First-principles data

B3GaN2P2, two-dimensional crystal, uniaxial strain εyy = +1%, y in-plane and ⊥ shortest lattice vector
functional: LAK
remark: doubtful
electron affinity χ: 3.3 eV

AsSbSeTe2, sheet
functional: vdW-DF2
remark: doubtful
electron affinity χ: 5.5 eV

CuCl2, sheet, -1.2% uniaxial strain in its plane, at right angles to a shortest lattice vector
functional: r2SCAN+D4
electron affinity χ: 6.3 eV

SeSn2Te, two-dimensional crystal, both in-plane lattice constants changed by -2.4%
functional: DFT (r2SCAN)
electron affinity χ: 3.5 eV

MoS4Sn, two-dimensional crystal
functional: DFT (r2SCAN)
electron affinity χ: 5.9 eV

WMoS3Te, sheet, +1.6% biaxial strain in its plane
functional: DFT (r2SCAN)
remark: doubtful
electron affinity χ: 4.8 eV

ScGeBiTe4, sheet, +0.75% biaxial strain in its plane
functional: WC
remark: doubtful
electron affinity χ: 4.9 eV

Ga2SSb2Te5, two-dimensional crystal
functional: DFT (r2SCAN)
remark: doubtful
electron affinity χ: 4.7 eV

InF, sheet
functional: DFT-LDA
electron affinity χ: 3.1 eV

SnGeBi4Se8, sheet, +1% biaxial strain in its plane
functional: mTASK
remark: doubtful
electron affinity χ: 5.4 eV

SnPbSe2, sheet
functional: DFT (PBEsol)
remark: doubtful
electron affinity χ: 4.2 eV

AgAs2BiSe6, two-dimensional crystal
functional: revTPSS
remark: doubtful
electron affinity χ: 4.8 eV

GeO4Sn, two-dimensional crystal
functional: hybrid DFT (HSE06)
electron affinity χ: 5.0 eV

Se8Sn3Ti, two-dimensional crystal, +1.5% in-plane uniaxial strain perpendicular to the shortest lattice vector, other dimensions fixed
functional: MS0
electron affinity χ: 5.8 eV

zirconium(IV) sulfide, two-dimensional crystal
functional: rSCAN
electron affinity χ: 5.3 eV

InSbSnTe4, two-dimensional crystal
functional: DFT (r2SCAN)
remark: doubtful
electron affinity χ: 4.9 eV

MoS3SeW, two-dimensional crystal, +2% in-plane uniaxial strain perpendicular to the shortest lattice vector, other dimensions fixed
functional: DFT (r2SCAN)
remark: doubtful
electron affinity χ: 4.5 eV

ZrSnS2Se2, sheet, +0.5% biaxial strain in its plane
functional: DFT (r2SCAN)
remark: doubtful
electron affinity χ: 6.3 eV

bismuthyl chloride, two-dimensional crystal
functional: DFT (r2SCAN)
electron affinity χ: 4.6 eV

Ge2S3Se, two-dimensional crystal, lattice fixed to that of Sn2S3Se
functional: DFT (r2SCAN)
electron affinity χ: 6.1 eV

GST-124, two-dimensional crystal, uniaxial Δa/a0 = +1%, with a the shortest lattice vector
functional: HSE06@PBE
remark: doubtful
electron affinity χ: 4.5 eV

Mo2S6W, two-dimensional crystal, both in-plane lattice constants changed by +3%
functional: HISS
electron affinity χ: 4.9 eV

SnS2, sheet, +1.2% biaxial strain in its plane
functional: DFT-LDA
electron affinity χ: 5.5 eV

BiInSnTe4, two-dimensional crystal, uniaxial Δa/a0 = +3%, with a the shortest lattice vector
functional: HSEsol
remark: doubtful
electron affinity χ: 4.3 eV

hafnium disulphide, two-dimensional crystal
functional: DFT (PBEsol)
electron affinity χ: 5.1 eV

AsCrS4, two-dimensional crystal, lattice fixed to that of CrPS4
functional: hybrid DFT (HSE06)
electron affinity χ: 5.2 eV

SnO2, sheet
functional: DFT-LDA
electron affinity χ: 5.9 eV

magnesium dichloride, two-dimensional crystal, both in-plane lattice constants changed by +0.5%
functional: DFT (r2SCAN)
electron affinity χ: 1.6 eV

tin(II) selenide, two-dimensional crystal, both in-plane lattice constants changed by +1.5%
functional: WC
electron affinity χ: 3.6 eV

zirconium nitride iodide, two-dimensional crystal, lattice fixed to that of UNI
functional: PBEsol+SOC
electron affinity χ: 4.4 eV

cadmium(II) iodide, two-dimensional crystal
functional: DFT (r2SCAN)
electron affinity χ: 3.8 eV

BiSb3SeTe5, two-dimensional crystal, uniaxial strain εyy = +1%, y in-plane and ⊥ shortest lattice vector
functional: DFT (r2SCAN)
remark: doubtful
electron affinity χ: 4.3 eV